Relaxed structures from a DFT study of RuH2(PF3)4 adsorbed on Al-terminated RuAl(100) precovered with 2.5 CH3 per nm²

They can include metastable forms and reference structures, such as a clean host or a free molecule. Learned potentials proposed many of the starting structures, and made any amorphous part.

A slab (Al72C4F12H14P4Ru55), relaxed in rev-vdW-DF2 with the first 72 atoms held:
161
Lattice="12.6974 0 0 0 12.6974 0 0 0 30" pbc="T T F"
Al 0 0 6
Al 4.233 0 6
Al 8.465 0 6
Al 2.116 2.116 6
Al 6.349 2.116 6
Al 10.581 2.116 6
Al 0 4.233 6
Al 4.233 4.233 6
Al 8.465 4.233 6
Al 2.116 6.349 6
Al 6.349 6.349 6
Al 10.581 6.349 6
Al 0 8.465 6
Al 4.233 8.465 6
Al 8.465 8.465 6
Al 2.116 10.581 6
Al 6.349 10.581 6
Al 10.581 10.581 6
Ru 2.116 0 7.496
Ru 6.349 0 7.496
Ru 10.581 0 7.496
Ru 0 2.116 7.496
Ru 4.233 2.116 7.496
Ru 8.465 2.116 7.496
Ru 2.116 4.233 7.496
Ru 6.349 4.233 7.496
Ru 10.581 4.233 7.496
Ru 0 6.349 7.496
Ru 4.233 6.349 7.496
Ru 8.465 6.349 7.496
Ru 2.116 8.465 7.496
Ru 6.349 8.465 7.496
Ru 10.581 8.465 7.496
Ru 0 10.581 7.496
Ru 4.233 10.581 7.496
Ru 8.465 10.581 7.496
Al 0 0 8.993
Al 4.233 0 8.993
Al 8.465 0 8.993
Al 2.116 2.116 8.993
Al 6.349 2.116 8.993
Al 10.581 2.116 8.993
Al 0 4.233 8.993
Al 4.233 4.233 8.993
Al 8.465 4.233 8.993
Al 2.116 6.349 8.993
Al 6.349 6.349 8.993
Al 10.581 6.349 8.993
Al 0 8.465 8.993
Al 4.233 8.465 8.993
Al 8.465 8.465 8.993
Al 2.116 10.581 8.993
Al 6.349 10.581 8.993
Al 10.581 10.581 8.993
Ru 2.116 0 10.489
Ru 6.349 0 10.489
Ru 10.581 0 10.489
Ru 0 2.116 10.489
Ru 4.233 2.116 10.489
Ru 8.465 2.116 10.489
Ru 2.116 4.233 10.489
Ru 6.349 4.233 10.489
Ru 10.581 4.233 10.489
Ru 0 6.349 10.489
Ru 4.233 6.349 10.489
Ru 8.465 6.349 10.489
Ru 2.116 8.465 10.489
Ru 6.349 8.465 10.489
Ru 10.581 8.465 10.489
Ru 0 10.581 10.489
Ru 4.233 10.581 10.489
Ru 8.465 10.581 10.489
Al 12.694 0.004 11.952
Al 2.115 2.118 11.986
Al 6.35 2.122 11.972
Al 10.584 2.113 11.986
Al 0.001 4.227 11.955
Al 4.231 4.233 11.963
Al 8.464 4.224 11.957
Al 2.125 6.35 11.965
Al 6.35 6.346 11.953
Al 10.583 6.352 11.958
Al 4.224 8.464 11.966
Al 8.47 8.473 11.968
Al 12.694 8.463 11.958
Al 2.114 10.585 11.982
Al 6.355 10.59 11.976
Al 10.571 10.583 11.994
Al 4.235 12.695 11.96
Al 8.463 12.685 11.966
Ru 2.118 0.005 13.497
Ru 10.576 0.003 13.509
Ru 0.001 2.117 13.518
Ru 4.206 2.119 13.541
Ru 8.493 2.113 13.542
Ru 2.118 4.207 13.534
Ru 10.581 4.202 13.529
Ru 6.35 4.255 13.535
Ru 0.002 6.346 13.492
Ru 4.251 6.37 13.521
Ru 8.467 6.358 13.492
Ru 2.135 8.499 13.534
Ru 6.339 8.479 13.47
Ru 10.565 8.494 13.549
Ru 0 10.577 13.485
Ru 4.205 10.553 13.52
Ru 6.348 12.681 13.509
Ru 8.48 10.548 13.565
Al 10.578 6.348 14.741
Al 2.124 6.358 14.746
Al 0.007 8.474 14.748
Al 0.001 12.688 14.724
Al 6.349 2.109 14.752
Al 0 4.228 14.763
Al 8.47 4.246 14.765
Al 4.232 4.252 14.776
Al 6.375 6.414 14.817
Al 4.226 12.669 14.752
Al 8.466 12.673 14.768
Al 8.441 8.439 14.902
Al 6.316 10.554 14.872
Al 4.234 8.47 14.957
Al 2.094 2.085 15.082
Al 10.61 2.09 15.084
Al 2.089 10.615 15.072
Al 10.612 10.612 15.078
H 6.695 7.254 16.623
F 4.304 8.457 16.675
H 8.697 8.51 16.828
C 2.104 2.078 17.083
C 10.621 2.08 17.087
C 2.002 10.701 17.065
C 10.852 10.676 17.063
P 6.578 10.052 17.278
H 11.769 11.227 17.333
H 1.478 11.603 17.425
H 11.129 1.191 17.498
H 2.745 1.279 17.494
H 1.096 1.927 17.508
H 9.597 2.078 17.501
H 2.481 3.034 17.489
H 11.133 2.964 17.507
F 8.21 4.681 17.464
H 10.969 9.664 17.487
H 1.475 9.828 17.489
H 3.009 10.704 17.511
F 10.178 6.021 17.608
H 10.017 11.162 17.591
F 7.641 11.209 17.694
Ru 7.512 7.945 17.937
P 8.678 6.053 18.151
F 5.413 10.563 18.253
F 4.812 6.129 18.384
P 5.712 7.216 19.082
F 8.976 5.451 19.574
F 4.591 8.181 19.591
P 8.607 8.84 19.7
F 10.167 8.62 19.781
F 8.565 10.36 20.086
F 5.963 6.437 20.431
F 8.24 8.254 21.118

A slab (Al72C4F12H14P4Ru55), relaxed in rev-vdW-DF2 with the first 72 atoms held:
161
Lattice="12.6974 0 0 0 12.6974 0 0 0 30" pbc="T T F"
Al 0 0 6
Al 4.233 0 6
Al 8.465 0 6
Al 2.116 2.116 6
Al 6.349 2.116 6
Al 10.581 2.116 6
Al 0 4.233 6
Al 4.233 4.233 6
Al 8.465 4.233 6
Al 2.116 6.349 6
Al 6.349 6.349 6
Al 10.581 6.349 6
Al 0 8.465 6
Al 4.233 8.465 6
Al 8.465 8.465 6
Al 2.116 10.581 6
Al 6.349 10.581 6
Al 10.581 10.581 6
Ru 2.116 0 7.496
Ru 6.349 0 7.496
Ru 10.581 0 7.496
Ru 0 2.116 7.496
Ru 4.233 2.116 7.496
Ru 8.465 2.116 7.496
Ru 2.116 4.233 7.496
Ru 6.349 4.233 7.496
Ru 10.581 4.233 7.496
Ru 0 6.349 7.496
Ru 4.233 6.349 7.496
Ru 8.465 6.349 7.496
Ru 2.116 8.465 7.496
Ru 6.349 8.465 7.496
Ru 10.581 8.465 7.496
Ru 0 10.581 7.496
Ru 4.233 10.581 7.496
Ru 8.465 10.581 7.496
Al 0 0 8.993
Al 4.233 0 8.993
Al 8.465 0 8.993
Al 2.116 2.116 8.993
Al 6.349 2.116 8.993
Al 10.581 2.116 8.993
Al 0 4.233 8.993
Al 4.233 4.233 8.993
Al 8.465 4.233 8.993
Al 2.116 6.349 8.993
Al 6.349 6.349 8.993
Al 10.581 6.349 8.993
Al 0 8.465 8.993
Al 4.233 8.465 8.993
Al 8.465 8.465 8.993
Al 2.116 10.581 8.993
Al 6.349 10.581 8.993
Al 10.581 10.581 8.993
Ru 2.116 0 10.489
Ru 6.349 0 10.489
Ru 10.581 0 10.489
Ru 0 2.116 10.489
Ru 4.233 2.116 10.489
Ru 8.465 2.116 10.489
Ru 2.116 4.233 10.489
Ru 6.349 4.233 10.489
Ru 10.581 4.233 10.489
Ru 0 6.349 10.489
Ru 4.233 6.349 10.489
Ru 8.465 6.349 10.489
Ru 2.116 8.465 10.489
Ru 6.349 8.465 10.489
Ru 10.581 8.465 10.489
Ru 0 10.581 10.489
Ru 4.233 10.581 10.489
Ru 8.465 10.581 10.489
Al 0.001 0.001 11.955
Al 4.232 0.004 11.954
Al 2.123 2.123 11.988
Al 6.342 2.119 11.981
Al 10.58 2.108 11.966
Al 0.005 4.232 11.954
Al 4.231 4.231 11.96
Al 8.462 4.231 11.951
Al 2.12 6.342 11.981
Al 6.342 6.342 11.965
Al 10.587 6.359 11.959
Al 4.231 8.462 11.951
Al 8.465 8.465 11.957
Al 12.696 8.465 11.957
Al 2.108 10.58 11.966
Al 6.359 10.587 11.959
Al 10.58 10.58 11.969
Al 8.465 12.696 11.957
Ru 2.117 0.028 13.526
Ru 6.35 0.03 13.52
Ru 0.028 2.116 13.527
Ru 4.23 2.116 13.53
Ru 8.438 2.117 13.534
Ru 2.117 4.231 13.53
Ru 6.349 4.209 13.527
Ru 10.581 4.233 13.509
Ru 4.209 6.35 13.527
Ru 0.03 6.35 13.519
Ru 8.463 6.352 13.52
Ru 2.116 8.438 13.534
Ru 6.352 8.463 13.52
Ru 10.573 8.498 13.535
Ru 4.233 10.581 13.509
Ru 8.498 10.573 13.535
Ru 12.667 10.58 13.523
Ru 10.58 12.667 13.523
Al 10.583 2.095 14.744
Al 10.605 6.371 14.735
Al 2.095 10.583 14.743
Al 6.371 10.605 14.736
Al 0.001 0.002 14.757
Al 4.232 0.004 14.756
Al 0.003 4.232 14.754
Al 4.228 4.229 14.755
Al 8.463 4.233 14.755
Al 6.331 6.331 14.784
Al 4.233 8.463 14.755
Al 8.459 8.459 14.803
Al 12.696 8.463 14.762
Al 8.463 12.696 14.761
Al 2.137 2.14 15.082
Al 6.32 2.116 15.081
Al 2.116 6.319 15.082
Al 10.586 10.586 15.091
C 2.111 2.124 17.09
C 6.311 2.096 17.092
C 2.089 6.304 17.092
C 10.608 10.608 17.102
H 6.663 6.655 17.406
H 8.208 8.21 17.442
H 1.563 1.252 17.489
H 5.699 1.267 17.491
H 7.326 1.974 17.509
H 3.129 2.087 17.516
H 1.626 3.026 17.504
H 5.898 3.027 17.518
H 1.218 5.749 17.484
H 2.987 5.825 17.52
H 2.034 7.323 17.514
H 10.88 9.622 17.518
H 9.62 10.876 17.518
H 11.332 11.337 17.505
F 8.713 4.527 17.684
F 10.372 6.247 17.727
F 4.524 8.696 17.675
F 6.232 10.366 17.733
P 5.859 9.013 18.448
P 9.024 5.868 18.45
Ru 7.422 7.421 18.682
F 9.647 5.235 19.748
F 5.214 9.625 19.746
F 6.305 4.575 19.946
F 4.583 6.226 19.881
P 6.145 6.138 20.044
F 10.202 8.524 20.115
F 8.508 10.212 20.107
P 8.634 8.643 20.156
F 6.215 6.274 21.612
F 8.439 8.456 21.708

A slab (Al72C4F12H14P4Ru55), relaxed in rev-vdW-DF2 with the first 72 atoms held:
161
Lattice="12.6974 0 0 0 12.6974 0 0 0 30" pbc="T T F"
Al 0 0 6
Al 4.233 0 6
Al 8.465 0 6
Al 2.116 2.116 6
Al 6.349 2.116 6
Al 10.581 2.116 6
Al 0 4.233 6
Al 4.233 4.233 6
Al 8.465 4.233 6
Al 2.116 6.349 6
Al 6.349 6.349 6
Al 10.581 6.349 6
Al 0 8.465 6
Al 4.233 8.465 6
Al 8.465 8.465 6
Al 2.116 10.581 6
Al 6.349 10.581 6
Al 10.581 10.581 6
Ru 2.116 0 7.496
Ru 6.349 0 7.496
Ru 10.581 0 7.496
Ru 0 2.116 7.496
Ru 4.233 2.116 7.496
Ru 8.465 2.116 7.496
Ru 2.116 4.233 7.496
Ru 6.349 4.233 7.496
Ru 10.581 4.233 7.496
Ru 0 6.349 7.496
Ru 4.233 6.349 7.496
Ru 8.465 6.349 7.496
Ru 2.116 8.465 7.496
Ru 6.349 8.465 7.496
Ru 10.581 8.465 7.496
Ru 0 10.581 7.496
Ru 4.233 10.581 7.496
Ru 8.465 10.581 7.496
Al 0 0 8.993
Al 4.233 0 8.993
Al 8.465 0 8.993
Al 2.116 2.116 8.993
Al 6.349 2.116 8.993
Al 10.581 2.116 8.993
Al 0 4.233 8.993
Al 4.233 4.233 8.993
Al 8.465 4.233 8.993
Al 2.116 6.349 8.993
Al 6.349 6.349 8.993
Al 10.581 6.349 8.993
Al 0 8.465 8.993
Al 4.233 8.465 8.993
Al 8.465 8.465 8.993
Al 2.116 10.581 8.993
Al 6.349 10.581 8.993
Al 10.581 10.581 8.993
Ru 2.116 0 10.489
Ru 6.349 0 10.489
Ru 10.581 0 10.489
Ru 0 2.116 10.489
Ru 4.233 2.116 10.489
Ru 8.465 2.116 10.489
Ru 2.116 4.233 10.489
Ru 6.349 4.233 10.489
Ru 10.581 4.233 10.489
Ru 0 6.349 10.489
Ru 4.233 6.349 10.489
Ru 8.465 6.349 10.489
Ru 2.116 8.465 10.489
Ru 6.349 8.465 10.489
Ru 10.581 8.465 10.489
Ru 0 10.581 10.489
Ru 4.233 10.581 10.489
Ru 8.465 10.581 10.489
Al 8.462 4.224 11.95
Al 4.234 0.003 11.954
Al 12.696 0 11.953
Al 2.123 2.123 11.99
Al 6.345 2.12 11.983
Al 10.58 2.108 11.964
Al 0.006 4.231 11.954
Al 4.234 4.239 11.964
Al 6.34 6.341 11.969
Al 2.126 6.354 11.99
Al 10.596 6.362 11.956
Al 4.227 8.462 11.964
Al 8.464 8.471 11.962
Al 12.695 8.465 11.967
Al 2.103 10.578 11.991
Al 6.354 10.589 11.977
Al 10.579 10.576 11.981
Al 8.463 12.686 11.963
Ru 2.112 0.007 13.502
Ru 6.349 0.02 13.516
Ru 0.029 2.12 13.522
Ru 4.234 2.122 13.518
Ru 8.439 2.112 13.531
Ru 2.119 4.232 13.529
Ru 6.354 4.214 13.529
Ru 10.587 4.23 13.504
Ru 0.03 6.348 13.518
Ru 8.471 6.35 13.482
Ru 4.227 6.367 13.533
Ru 2.13 8.478 13.543
Ru 6.345 8.467 13.49
Ru 10.556 8.497 13.545
Ru 4.2 10.573 13.496
Ru 12.688 10.579 13.513
Ru 10.578 12.664 13.51
Ru 8.484 10.553 13.557
Al 10.583 2.091 14.741
Al 8.467 4.241 14.749
Al 10.592 6.367 14.737
Al 0.006 12.693 14.743
Al 4.222 12.687 14.732
Al 0.009 4.234 14.769
Al 4.236 4.244 14.758
Al 6.361 6.353 14.828
Al 0.004 8.471 14.756
Al 6.331 10.592 14.808
Al 8.459 12.681 14.761
Al 8.413 8.428 14.868
Al 4.241 8.482 14.857
Al 2.138 6.361 15
Al 2.147 2.108 15.074
Al 6.318 2.113 15.081
Al 2.095 10.6 15.065
Al 10.597 10.581 15.095
H 6.523 6.268 16.67
F 2.16 6.358 16.71
F 6.113 10.318 16.741
H 8.098 8.21 16.824
C 2.148 2.112 17.076
C 6.308 2.057 17.085
P 5.323 8.747 17.082
C 10.594 10.627 17.098
C 1.985 10.714 17.061
H 1.071 11.251 17.369
H 5.866 1.118 17.463
H 1.287 1.564 17.496
H 3.057 1.644 17.493
H 7.327 2.12 17.505
H 5.722 2.881 17.528
H 2.106 3.141 17.475
H 10.81 9.638 17.538
H 1.945 9.721 17.539
H 9.611 10.948 17.487
H 2.833 11.256 17.512
H 11.342 11.325 17.51
F 8.741 4.494 17.63
F 10.217 6.365 17.724
Ru 7.042 7.358 17.883
P 8.775 5.961 18.246
F 4.555 9.409 18.336
F 4.634 5.172 18.436
P 5.574 6.205 19.154
F 7.559 10.375 19.191
P 7.673 8.832 19.454
F 9.187 5.561 19.709
F 4.502 6.96 20.011
F 9.166 8.791 19.954
F 6.142 5.259 20.279
F 6.963 8.787 20.858

A slab (Al72C4F12H14P4Ru55), relaxed in rev-vdW-DF2 with the first 72 atoms held:
161
Lattice="12.6974 0 0 0 12.6974 0 0 0 30" pbc="T T F"
Al 0 0 6
Al 4.233 0 6
Al 8.465 0 6
Al 2.116 2.116 6
Al 6.349 2.116 6
Al 10.581 2.116 6
Al 0 4.233 6
Al 4.233 4.233 6
Al 8.465 4.233 6
Al 2.116 6.349 6
Al 6.349 6.349 6
Al 10.581 6.349 6
Al 0 8.465 6
Al 4.233 8.465 6
Al 8.465 8.465 6
Al 2.116 10.581 6
Al 6.349 10.581 6
Al 10.581 10.581 6
Ru 2.116 0 7.496
Ru 6.349 0 7.496
Ru 10.581 0 7.496
Ru 0 2.116 7.496
Ru 4.233 2.116 7.496
Ru 8.465 2.116 7.496
Ru 2.116 4.233 7.496
Ru 6.349 4.233 7.496
Ru 10.581 4.233 7.496
Ru 0 6.349 7.496
Ru 4.233 6.349 7.496
Ru 8.465 6.349 7.496
Ru 2.116 8.465 7.496
Ru 6.349 8.465 7.496
Ru 10.581 8.465 7.496
Ru 0 10.581 7.496
Ru 4.233 10.581 7.496
Ru 8.465 10.581 7.496
Al 0 0 8.993
Al 4.233 0 8.993
Al 8.465 0 8.993
Al 2.116 2.116 8.993
Al 6.349 2.116 8.993
Al 10.581 2.116 8.993
Al 0 4.233 8.993
Al 4.233 4.233 8.993
Al 8.465 4.233 8.993
Al 2.116 6.349 8.993
Al 6.349 6.349 8.993
Al 10.581 6.349 8.993
Al 0 8.465 8.993
Al 4.233 8.465 8.993
Al 8.465 8.465 8.993
Al 2.116 10.581 8.993
Al 6.349 10.581 8.993
Al 10.581 10.581 8.993
Ru 2.116 0 10.489
Ru 6.349 0 10.489
Ru 10.581 0 10.489
Ru 0 2.116 10.489
Ru 4.233 2.116 10.489
Ru 8.465 2.116 10.489
Ru 2.116 4.233 10.489
Ru 6.349 4.233 10.489
Ru 10.581 4.233 10.489
Ru 0 6.349 10.489
Ru 4.233 6.349 10.489
Ru 8.465 6.349 10.489
Ru 2.116 8.465 10.489
Ru 6.349 8.465 10.489
Ru 10.581 8.465 10.489
Ru 0 10.581 10.489
Ru 4.233 10.581 10.489
Ru 8.465 10.581 10.489
Al 4.237 0 11.958
Al 8.463 -0.001 11.957
Al 2.124 2.118 11.959
Al 6.342 2.11 11.982
Al 10.578 2.118 11.966
Al 4.237 4.229 11.952
Al 8.467 4.233 11.956
Al 12.694 4.233 11.956
Al 2.107 6.347 11.951
Al 6.355 6.348 11.967
Al 10.584 6.356 11.979
Al 4.237 8.469 11.952
Al 8.467 8.466 11.958
Al 12.692 8.464 11.958
Al 2.116 10.585 11.962
Al 6.351 10.588 11.988
Al 10.577 10.572 11.988
Al 12.695 12.695 11.951
Ru 2.118 0.012 13.509
Ru 0.009 2.119 13.523
Ru 4.252 2.116 13.538
Ru 8.435 2.118 13.512
Ru 2.116 4.229 13.506
Ru 6.348 4.206 13.534
Ru 10.59 4.263 13.538
Ru 8.498 6.346 13.515
Ru 12.665 6.341 13.535
Ru 4.232 6.351 13.518
Ru 2.116 8.465 13.503
Ru 6.347 8.493 13.527
Ru 10.584 8.464 13.534
Ru 4.259 10.581 13.539
Ru 8.462 10.581 13.518
Ru 12.669 10.581 13.538
Ru 6.346 12.695 13.531
Ru 10.583 12.667 13.523
Al 10.56 2.114 14.729
Al 2.092 6.346 14.74
Al 6.375 6.35 14.742
Al 8.466 8.469 14.746
Al 2.116 10.587 14.749
Al 8.463 12.694 14.745
Al 2.135 2.127 14.818
Al 0.008 4.227 14.796
Al 4.233 4.232 14.753
Al 8.468 4.23 14.761
Al 4.232 8.466 14.767
Al 12.694 8.463 14.762
Al 4.235 12.696 14.766
Al 12.695 12.695 14.752
Al 6.351 2.087 15.08
Al 10.577 6.377 15.093
Al 6.373 10.606 15.083
Al 10.548 10.557 15.078
C 6.371 2.066 17.092
C 10.565 6.352 17.105
C 10.503 10.539 17.089
C 6.352 10.594 17.092
H 1.95 2.461 17.172
F 0.088 0.156 17.547
H 7.124 1.363 17.491
H 5.396 1.749 17.505
H 6.596 3.058 17.52
H 0.344 3.924 17.501
H 10.34 5.343 17.496
H 11.544 6.65 17.522
H 9.815 7.039 17.534
H 5.82 9.712 17.49
H 9.87 9.72 17.475
H 11.507 10.393 17.524
H 7.369 10.576 17.522
H 5.849 11.488 17.501
H 10.098 11.476 17.511
F 4.085 4.552 17.612
F 11.029 1.775 17.74
F 2.277 6.114 17.721
P 12.429 1.451 18.377
P 2.733 4.764 18.395
Ru 1.268 3.073 18.591
F 3.188 0.428 19.089
F 11.917 0.737 19.68
F 3.341 5.377 19.709
P 2.683 1.753 19.773
F 4.077 2.324 20.233
F 11.235 3.943 20.238
P 0.102 4.122 20.22
F 0.161 5.694 20.274
F 2.223 1.131 21.145
F 0.377 3.836 21.745

A slab (Al72C4F12H14P4Ru55), relaxed in rev-vdW-DF2 with the first 72 atoms held:
161
Lattice="12.6974 0 0 0 12.6974 0 0 0 30" pbc="T T F"
Al 0 0 6
Al 4.233 0 6
Al 8.465 0 6
Al 2.116 2.116 6
Al 6.349 2.116 6
Al 10.581 2.116 6
Al 0 4.233 6
Al 4.233 4.233 6
Al 8.465 4.233 6
Al 2.116 6.349 6
Al 6.349 6.349 6
Al 10.581 6.349 6
Al 0 8.465 6
Al 4.233 8.465 6
Al 8.465 8.465 6
Al 2.116 10.581 6
Al 6.349 10.581 6
Al 10.581 10.581 6
Ru 2.116 0 7.496
Ru 6.349 0 7.496
Ru 10.581 0 7.496
Ru 0 2.116 7.496
Ru 4.233 2.116 7.496
Ru 8.465 2.116 7.496
Ru 2.116 4.233 7.496
Ru 6.349 4.233 7.496
Ru 10.581 4.233 7.496
Ru 0 6.349 7.496
Ru 4.233 6.349 7.496
Ru 8.465 6.349 7.496
Ru 2.116 8.465 7.496
Ru 6.349 8.465 7.496
Ru 10.581 8.465 7.496
Ru 0 10.581 7.496
Ru 4.233 10.581 7.496
Ru 8.465 10.581 7.496
Al 0 0 8.993
Al 4.233 0 8.993
Al 8.465 0 8.993
Al 2.116 2.116 8.993
Al 6.349 2.116 8.993
Al 10.581 2.116 8.993
Al 0 4.233 8.993
Al 4.233 4.233 8.993
Al 8.465 4.233 8.993
Al 2.116 6.349 8.993
Al 6.349 6.349 8.993
Al 10.581 6.349 8.993
Al 0 8.465 8.993
Al 4.233 8.465 8.993
Al 8.465 8.465 8.993
Al 2.116 10.581 8.993
Al 6.349 10.581 8.993
Al 10.581 10.581 8.993
Ru 2.116 0 10.489
Ru 6.349 0 10.489
Ru 10.581 0 10.489
Ru 0 2.116 10.489
Ru 4.233 2.116 10.489
Ru 8.465 2.116 10.489
Ru 2.116 4.233 10.489
Ru 6.349 4.233 10.489
Ru 10.581 4.233 10.489
Ru 0 6.349 10.489
Ru 4.233 6.349 10.489
Ru 8.465 6.349 10.489
Ru 2.116 8.465 10.489
Ru 6.349 8.465 10.489
Ru 10.581 8.465 10.489
Ru 0 10.581 10.489
Ru 4.233 10.581 10.489
Ru 8.465 10.581 10.489
Al 2.112 2.118 11.966
Al 6.355 2.118 11.954
Al 10.578 2.11 11.978
Al 0 4.232 11.954
Al 4.229 4.234 11.955
Al 8.468 4.232 11.954
Al 6.341 6.347 11.954
Al 10.585 6.349 11.967
Al 2.121 6.355 11.979
Al 0.001 8.466 11.957
Al 4.228 8.464 11.956
Al 8.469 8.467 11.953
Al 2.112 10.574 11.987
Al 6.35 10.581 11.959
Al 10.584 10.587 11.988
Al 4.229 12.696 11.952
Al 8.469 12.696 11.956
Al 12.696 12.695 11.956
Ru 6.348 0.002 13.505
Ru 4.234 2.118 13.529
Ru 8.492 2.117 13.53
Ru 12.667 2.118 13.511
Ru 6.349 4.232 13.514
Ru 10.578 4.207 13.532
Ru 2.118 4.26 13.537
Ru 0.031 6.346 13.511
Ru 4.203 6.347 13.535
Ru 8.462 6.348 13.527
Ru 2.118 8.466 13.529
Ru 6.349 8.463 13.505
Ru 10.579 8.492 13.529
Ru 0 10.581 13.518
Ru 4.207 10.581 13.534
Ru 8.491 10.581 13.539
Ru 2.12 12.67 13.523
Ru 10.579 12.695 13.529
Al 2.088 2.113 14.742
Al 10.609 6.35 14.743
Al 0.003 8.469 14.747
Al -0.001 12.694 14.743
Al 6.373 2.114 14.76
Al 0 4.232 14.76
Al 4.231 4.236 14.774
Al 8.468 4.229 14.771
Al 6.324 6.35 14.76
Al 4.227 8.468 14.76
Al 8.467 8.468 14.768
Al 6.348 10.581 14.75
Al 4.228 12.694 14.767
Al 8.47 12.696 14.761
Al 10.588 2.09 15.071
Al 2.111 6.38 15.085
Al 2.09 10.562 15.076
Al 10.607 10.603 15.081
C 10.594 2.099 17.077
C 2.095 6.38 17.093
C 2.107 10.594 17.081
C 10.611 10.57 17.09
H 11.207 1.276 17.485
H 9.578 1.971 17.49
H 10.993 3.042 17.489
H 2.231 5.364 17.504
H 1.145 6.765 17.506
H 2.901 7.007 17.514
H 2.019 9.585 17.519
H 9.856 9.872 17.492
H 11.59 10.25 17.489
H 3.044 11.033 17.472
H 1.279 11.194 17.494
H 10.395 11.563 17.523
F 1.685 1.477 17.755
F 0.672 3.297 18.89
H 12.417 12.553 19.017
P 1.31 1.898 19.232
F 2.737 2.406 19.667
F 0.226 9.847 19.954
H 1.675 12.296 20.025
F 9.699 0.742 20.139
Ru 0.286 0.365 20.477
F 10.748 2.852 20.517
P 10.971 1.33 20.856
F 10.876 10.553 20.93
P 12.395 10.957 20.922
F 10.391 1.349 22.326
F 0.126 10.289 22.282
P 1.225 0.919 22.459
F 2.707 0.479 22.756
F 1.367 2.442 22.852
F 0.569 0.405 23.797

A slab (Al72C4F12H14P4Ru55), relaxed in rev-vdW-DF2 with the first 72 atoms held:
161
Lattice="12.6974 0 0 0 12.6974 0 0 0 30" pbc="T T F"
Al 0 0 6
Al 4.233 0 6
Al 8.465 0 6
Al 2.116 2.116 6
Al 6.349 2.116 6
Al 10.581 2.116 6
Al 0 4.233 6
Al 4.233 4.233 6
Al 8.465 4.233 6
Al 2.116 6.349 6
Al 6.349 6.349 6
Al 10.581 6.349 6
Al 0 8.465 6
Al 4.233 8.465 6
Al 8.465 8.465 6
Al 2.116 10.581 6
Al 6.349 10.581 6
Al 10.581 10.581 6
Ru 2.116 0 7.496
Ru 6.349 0 7.496
Ru 10.581 0 7.496
Ru 0 2.116 7.496
Ru 4.233 2.116 7.496
Ru 8.465 2.116 7.496
Ru 2.116 4.233 7.496
Ru 6.349 4.233 7.496
Ru 10.581 4.233 7.496
Ru 0 6.349 7.496
Ru 4.233 6.349 7.496
Ru 8.465 6.349 7.496
Ru 2.116 8.465 7.496
Ru 6.349 8.465 7.496
Ru 10.581 8.465 7.496
Ru 0 10.581 7.496
Ru 4.233 10.581 7.496
Ru 8.465 10.581 7.496
Al 0 0 8.993
Al 4.233 0 8.993
Al 8.465 0 8.993
Al 2.116 2.116 8.993
Al 6.349 2.116 8.993
Al 10.581 2.116 8.993
Al 0 4.233 8.993
Al 4.233 4.233 8.993
Al 8.465 4.233 8.993
Al 2.116 6.349 8.993
Al 6.349 6.349 8.993
Al 10.581 6.349 8.993
Al 0 8.465 8.993
Al 4.233 8.465 8.993
Al 8.465 8.465 8.993
Al 2.116 10.581 8.993
Al 6.349 10.581 8.993
Al 10.581 10.581 8.993
Ru 2.116 0 10.489
Ru 6.349 0 10.489
Ru 10.581 0 10.489
Ru 0 2.116 10.489
Ru 4.233 2.116 10.489
Ru 8.465 2.116 10.489
Ru 2.116 4.233 10.489
Ru 6.349 4.233 10.489
Ru 10.581 4.233 10.489
Ru 0 6.349 10.489
Ru 4.233 6.349 10.489
Ru 8.465 6.349 10.489
Ru 2.116 8.465 10.489
Ru 6.349 8.465 10.489
Ru 10.581 8.465 10.489
Ru 0 10.581 10.489
Ru 4.233 10.581 10.489
Ru 8.465 10.581 10.489
Al 0.002 0.006 11.96
Al 4.235 -0.001 11.986
Al 2.119 2.118 11.956
Al 6.343 2.117 11.955
Al 10.583 2.115 11.955
Al 0.003 4.233 11.977
Al 4.228 4.233 11.997
Al 8.467 4.232 11.96
Al 2.119 6.345 11.956
Al 6.342 6.347 11.954
Al 10.584 6.349 11.954
Al 0.002 8.46 11.96
Al 4.236 8.467 11.985
Al 8.46 8.468 11.954
Al 2.117 10.581 11.955
Al 6.346 10.581 11.957
Al 10.584 10.581 11.959
Al 8.459 12.694 11.955
Ru 2.146 -0.001 13.511
Ru 6.319 0.001 13.526
Ru 4.235 2.117 13.53
Ru 8.465 2.114 13.503
Ru 12.693 2.149 13.522
Ru 2.116 4.231 13.52
Ru 6.322 4.231 13.531
Ru 10.608 4.23 13.546
Ru 4.234 6.349 13.531
Ru 8.466 6.349 13.501
Ru 12.694 6.316 13.521
Ru 2.148 8.465 13.508
Ru 6.319 8.464 13.524
Ru 10.58 8.473 13.54
Ru 4.232 10.581 13.539
Ru 8.476 10.581 13.518
Ru 12.687 10.582 13.531
Ru 10.579 12.688 13.538
Al 0.029 0.029 14.737
Al 2.121 2.12 14.745
Al 2.122 6.346 14.744
Al 0.033 8.439 14.738
Al 8.439 0.002 14.758
Al 6.341 2.118 14.762
Al 10.582 2.113 14.771
Al 8.462 4.233 14.751
Al 6.343 6.348 14.758
Al 10.581 6.348 14.763
Al 8.437 8.461 14.752
Al 2.119 10.58 14.752
Al 6.345 10.581 14.752
Al 10.582 10.58 14.844
Al 4.226 0.004 15.081
Al 0.034 4.236 15.087
Al 4.205 4.237 15.076
Al 4.232 8.464 15.081
C 4.194 0.024 17.092
C 0.046 4.243 17.099
C 4.215 4.248 17.084
C 4.228 8.449 17.092
H 10.657 10.594 17.133
H 5.131 0.425 17.518
H 3.374 0.651 17.487
H 4.171 3.226 17.503
H 0.45 3.304 17.514
H 11.725 4.365 17.51
H 5.128 4.72 17.487
H 3.357 4.802 17.504
H 0.662 5.062 17.511
H 4.712 7.543 17.498
H 3.203 8.472 17.504
H 4.76 9.32 17.514
H 4.057 11.71 17.512
F 0.061 0.039 17.583
F 12.67 8.002 17.71
F 7.744 11.355 17.842
F 7.907 8.98 17.903
F 10.42 7.248 17.973
F 1.277 10.733 18.014
P 11.4 8.315 18.603
P 8.519 10.238 18.629
P 0.016 11.499 18.564
Ru 10.741 10.472 18.827
H 10.287 12.056 18.812
F 0.682 12.192 19.804
F 11.831 7.487 19.872
F 7.626 10.219 19.921
P 10.776 10.487 21.087
F 12.138 10.228 21.834
F 9.887 9.449 21.869
F 10.337 11.788 21.852
